| Formula | Symmetry | System | Theory | Result |
|---|---|---|---|---|
| fluorite CdF2 | Fm-3m | -2.25% uniaxial strain along [111], other dimensions held | r²SCAN | strain energy 3.872 meV atom⁻¹; σ_uniaxial (tensile > 0) -3.617 GPa |
| TiSn₄S₄Se₆ | P3m1, trigonal | biaxially strained by +2.25% in the (0001) plane | optB88-vdW | strain energy 8.816 meV atom⁻¹; mean in-plane stress (negative in compression) 2.494 GPa |
| MgCd2Hg2Se5 | I-4m2 | -1.2% uniaxial strain along [110] | vdW-DF | strain energy 0.282 meV atom⁻¹; σ_uniaxial (tensile > 0) -0.233 GPa |
| fcc Ir | - | under uniaxial strain of -1.5% in the [111] direction | MEAM (force field) | strain energy 6.638 meV atom⁻¹; σ_uniaxial (tensile > 0) -10.07 GPa |
| InGa2Al3As6 | P3m1 | +1.5% biaxial strain in the (0001) plane | PET-OMAD-S+D3(BJ) (machine-learned potential) | strain energy 4.747 meV atom⁻¹; mean in-plane stress (negative in compression) 2.141 GPa |
| ZnMgSe₂ | P-4m2, tetragonal | biaxially strained by +1.5% in the (001) plane | LDA | strain energy 1.914 meV atom⁻¹; mean in-plane stress (negative in compression) 0.898 GPa |
| Ba₆Se₃TeS₂ | C2/m, monoclinic | biaxially strained by -2% in the (001) plane | PET-OMat-S (machine-learned potential) | strain energy 7.132 meV atom⁻¹; mean in-plane stress (negative in compression) -1.570 GPa |
| SiGe | Pmma, orthorhombic | biaxially strained by +1.5% in the (010) plane | Tersoff (force field) | strain energy 5.547 meV atom⁻¹; mean in-plane stress (negative in compression) 2.717 GPa |
| Zn₄AsPN₆ | Cm, monoclinic | biaxially strained by -1% in the (010) plane | r²SCAN | strain energy 2.440 meV atom⁻¹; mean in-plane stress (negative in compression) -3.594 GPa |
| KMgPCl6 | P312 | +3.6% biaxial strain in the (10-10) plane | GGA-PBEsol | strain energy 5.915 meV atom⁻¹; mean in-plane stress (negative in compression) 0.924 GPa |
| GaAuYMg | F-43m, cubic | under uniaxial strain of -1% in the [110] direction | LDA | strain energy 0.602 meV atom⁻¹; σ_uniaxial (tensile > 0) -0.893 GPa |
| Mg₅S₂Te₃ | I-4m2, tetragonal | [110], [001] shear strain component = +3.6% | PET-OMAD-S (machine-learned potential) | strain energy 1.974 meV atom⁻¹; tangential stress 0.633 GPa |
| AlGa₃InSb₅ | R3m, rhombohedral | biaxially strained by +1% in the (0001) plane | r2SCAN+SOC | strain energy 2.083 meV atom⁻¹; mean in-plane stress (negative in compression) 1.085 GPa |
| beta-MnNi | - | under uniaxial strain of +0.8% in the [110] direction | PET-OMat-S (machine-learned potential) | strain energy 0.297 meV atom⁻¹; σ_uniaxial (tensile > 0) 1.018 GPa |
| AlRhF6 | R-3 | +1.5% uniaxial strain along [1-100] | GGA-PBEsol | strain energy 0.502 meV atom⁻¹; σ_uniaxial (tensile > 0) 0.951 GPa |
| ScGaAlN3 | I4mm | +1.6% uniaxial strain along [001], other dimensions held | r²SCAN | strain energy 2.657 meV atom⁻¹; σ_uniaxial (tensile > 0) 5.519 GPa |
| AlInLi₂SeS₃ | P1, triclinic | biaxially strained by +1.6% in the (001) plane | BEEF-vdW | strain energy 1.403 meV atom⁻¹; mean in-plane stress (negative in compression) 0.644 GPa |
| AlZnAsSe | R3m, rhombohedral | biaxially strained by -1% in the (0001) plane | BEEF-vdW | strain energy 2.089 meV atom⁻¹; mean in-plane stress (negative in compression) -1.357 GPa |
| Ga₃In₂P₂As₃ | Imm2, orthorhombic | biaxially strained by +2% in the (001) plane | PET-MAD-S 1.6 (machine-learned potential) | strain energy 5.762 meV atom⁻¹; mean in-plane stress (negative in compression) 1.863 GPa |
| SnGeSi4 | I-4m2 | -0.75% biaxial strain in the (001) plane | r²SCAN | strain energy 1.250 meV atom⁻¹; mean in-plane stress (negative in compression) -1.146 GPa |
| β-Y2Si2O7 | C2/m | +2% biaxial strain in the (001) plane | r²SCAN | strain energy 6.805 meV atom⁻¹; mean in-plane stress (negative in compression) 4.141 GPa |
| Al₂Pd | Fm-3m, cubic | [110], [001] shear strain component = +6.75% | EAM (force field) | strain energy -9.918 meV atom⁻¹; tangential stress -2.174 GPa |
| WC-type MoP | - | [11-20], [0001] shear strain component = +3.6% | PET-OMAD-S (machine-learned potential) | strain energy 9.130 meV atom⁻¹; tangential stress 5.829 GPa |
| Ga₂In₃As₅ | R3m, rhombohedral | biaxially strained by +3% in the (0001) plane | SevenNet-l3i5 (machine-learned potential) | strain energy 13.86 meV atom⁻¹; mean in-plane stress (negative in compression) 2.621 GPa |